DFT results

Q: What does HSE06 (partly with r2SCAN force constants) + T-matrix and Boltzmann transport give for tin replacing silicon in 3C-carborundum (space group F-43m, no. 216) (1e20 neutral defects per cm³ at 300 K, in the relaxation time approximation) (remark: the same calculation in r2SCAN missed its lab check; may not be converged in the phonon mesh; from a small supercell, whose images affect the defect strongly)?
A: The frequency up to which the spectral thermal conductivity integrates to 50% of κ_lat is 2.8 THz and the phonon mean-free-path threshold below which 50% of heat conduction occurs is 560 nm.